[LDA] MgCo6GaC2 (#225) (remark: doubtful: it includes the strain energy of another functional's geometry): enthalpy of formation = -0.18 eV per atom
[PET-MAD-S 1.6 (machine-learned potential)] Hf4InGe (#65): enthalpy of formation = -0.26 eV per atom
[LDA] BaPbZr2O6 (Amm2) (remark: doubtful: it includes the strain energy of another functional's geometry): enthalpy of formation = -3.23 eV per atom
[HSE06] Zr4RuSi4 (C2/m) (remark: doubtful: it includes the strain energy of another functional's geometry): enthalpy of formation = -1.05 eV per atom
[PET-MAD-S 1.6 (machine-learned potential)] In2Al3As3Bi2 (#44): enthalpy of formation = -0.28 eV per atom
[SevenNet-l3i5 (machine-learned potential)] Pd10AlGaAs2 (#139): enthalpy of formation = -0.53 eV per atom
[r2SCAN+rVV10] CaH2Te2 (#164): enthalpy of formation = -0.56 eV per atom
[TM] SrCaFeGeO6 (#129) (remark: doubtful: it includes the strain energy of another functional's geometry): enthalpy of formation = -2.24 eV per atom
[SevenNet-0 (machine-learned potential)] CaPbSeS (#99): enthalpy of formation = -1.29 eV per atom
[HSE06] TaSn2PtTe8 (#156) (remark: doubtful: it includes the strain energy of another functional's geometry): enthalpy of formation = -0.25 eV per atom
[HSE06] PdPt3Si4 (P-1) (remark: doubtful: it includes the strain energy of another functional's geometry): enthalpy of formation = -0.77 eV per atom
[GGA-PBEsol] Hf3GeN2 (P63/mmc): enthalpy of formation = -1.51 eV per atom
[SCAN+rVV10] Au4AgCuAl2 (#166) (remark: doubtful: it includes the strain energy of another functional's geometry): enthalpy of formation = -0.35 eV per atom
[GGA-PBEsol] Ti4Co5Al (#123): enthalpy of formation = -0.47 eV per atom
[r²SCAN] stannite Cu2CdSnTe4: enthalpy of formation = -0.28 eV per atom
[SevenNet-0 (machine-learned potential)] Mo7Co (#166) (remark: not the ground state): enthalpy of formation = 0.03 eV per atom
[r²SCAN] SrCrO4 (Pnma): enthalpy of formation = -2.47 eV per atom; vs observed: SrCrO4 (monoclinic, P21/c): formation enthalpy -2.479 eV/atom
[MS1] Pr2ZrO2 (#139) (remark: doubtful: it includes the strain energy of another functional's geometry): enthalpy of formation = -1.97 eV per atom
[GGA-PBEsol] Zr6ZnBi2 (#189): enthalpy of formation = -0.39 eV per atom
[PET-MAD-S 1.6 (machine-learned potential)] In4AgAl3 (P4/mmm): enthalpy of formation = 0.14 eV per atom
[GGA-PBEsol] Mg2Fe2Ge2N (#12): enthalpy of formation = -0.28 eV per atom
[r²SCAN] Ba2CaN2 (#139) (remark: doubtful): enthalpy of formation = -0.43 eV per atom
[MACE-MPA-0 (machine-learned potential)] TaPt4Se10 (C2/m) (remark: doubtful: it includes the strain energy of another functional's geometry): enthalpy of formation = -0.44 eV per atom
[MACE-MPA-0 (machine-learned potential)] YZrCo2 (P4/mmm): enthalpy of formation = -0.22 eV per atom
[MACE-MPA-0 (machine-learned potential)] CdCu2O3 (#65): enthalpy of formation = -0.76 eV per atom
[SCAN+rVV10] SrRuAl2 (#63) (remark: doubtful: it includes the strain energy of another functional's geometry): enthalpy of formation = -0.41 eV per atom
[GGA-PBEsol] Hf2Ti2BiSb (#107): enthalpy of formation = -0.38 eV per atom
[MACE-MPA-0 (machine-learned potential)] ScGa2 (#63) (remark: doubtful: it relaxed to a cell whose proportions differ from the given one's by over 8%): enthalpy of formation = -0.47 eV per atom
[r²SCAN] Ca8Ni3Pt (Pm): enthalpy of formation = -0.25 eV per atom
[rVV10] C10H10F4N2Pt (C2/m): enthalpy of formation = -0.44 eV per atom
[PET-MAD-S 1.6 (machine-learned potential)] TaHf2S3Se3 (Cm) (remark: doubtful: it includes the strain energy of another functional's geometry): enthalpy of formation = -1.45 eV per atom
[r²SCAN] Ti4SnSiN2 (#187): enthalpy of formation = -1.23 eV per atom